First-principles data

Calculations on RuPdAlGa (Pmmm) (on the lattice of RuPdZnGa) with DFT-LDA yield a near-Fermi-level density of states (DOS, window half-width ≈ 0.2 eV) of 0.312 states/eV per atom and an avg. Fermi velocity v$_{F}$ of 5.312 10⁵ m/s.

With PET-OMat-S (machine-learned potential), we obtain for In3AlAs2Bi2 (P3m1) a formation energy from the elements of -0.06 eV/atom.